An O atom (bonded to 2 In and 1 Ga; 3.13 Å from the defect) at an O vacancy holding one H (charge -1; as H on metal; the missing O was bonded to 4 In; nearest metals In at 1.8 Å, In at 2.1 Å, In at 2.5 Å, In at 2.5 Å and Ga at 3.4 Å) in a-InGaZnO (In:Ga:Zn = 4:1:1) was studied in r2SCAN (remark: such values missed their lab check; a learned potential made the glass; it may ionize in a larger cell; metals trap two of the electrons, and in HSE06 such forms are almost never as stable as charge +1), where its quadrupole coupling C_Q of ¹⁷O equals 4.94 MHz and its field-gradient asymmetry η equals 0.43.